| formula | space group | case | theory | remark | result |
|---|---|---|---|---|---|
| Ti-Ir-Cu compound TiIrCu₂ | P4/nmm | - | MACE-MPA-0 (machine-learned potential) | - | lowest optical phonon at the zone centre (negative if imaginary) 63.41 cm⁻¹ |
| SiSn | P3m1 | +2.4% biaxial strain in the (10-10) plane, other dimensions held | HISS | - | calculated band gap 0.00 eV |
| Hf3TiSe8 | C2/m | - | PET-OMAD-S (machine-learned potential) | - | bulk modulus 55 GPa |
| Ti-Pd compound Ti₃Pd | I4/mmm | - | rev-vdW-DF2 | - | volume 16.0 Å³ per atom |
| V-Ag compound V₂Ag | Fmmm | - | r2SCAN+SOC | - | volume 14.6 Å³ per atom |
| In3GaGe4O14 | R-3m | - | MACE-MPA-0 (machine-learned potential) | - | elastic Debye temperature 487.3 K |
| CsHI2 | C2/c | - | rVV10 | - | formation energy -1.00 eV per atom |
| VRhGe | F-43m | - | r2SCAN meta-GGA | without LO-TO splitting | highest zone-center phonon frequency 259 cm⁻¹ |